DFT results

## Si36O75H6 model of amorphous SiO2 with a 1:6 OH-to-Si ratio, one triplet O2 molecule
r2SCAN on r2SCAN+rVV10 geometries results
remark: not checked against measurements; the glass is a bond-switching model; the search can miss sites where the gas takes an electron or reacts
solution energy at the most stable site (relative to the free gas, negative if bound, median of 5 cells): -0.09 eV

## intermediate in the gas-phase formation of TaHBr4 and AlH2Br from TaBr5 and AlH3 via ligand exchange, singlet state, old and new bonds both present
ωB97M-V//ωB97X-D3(BJ) results
remark: not checked against measurements
ΔH_298 with respect to the isolated reactants: -131.4 kJ mol⁻¹